Simulation summary

| Formula | Symmetry | Case | Method | Density of electronic states g(E) within roughly 0.4 eV on either side of the Fermi level [states/eV per atom] |
|---|---|---|---|---|
| LaAuZnAs2 | P3m1 | Cd-for-Zn substitution (Cd_{Zn}), 1/9 substitution | HSEsol | 0.037 |
| Y2SiSe | P4/mmm | neutral Si monovacancy (V_{Si}), calculated in a cell of 32 atoms | r²SCAN | 0.289 |
| BaPtP2 | P2/m | neutral Ba monovacancy (V_{Ba}), calculated in a cell of 32 atoms | GGA-PBEsol | 0.274 |
| LaRu2GeN | Cmcm | - | MS0 | 0.493 |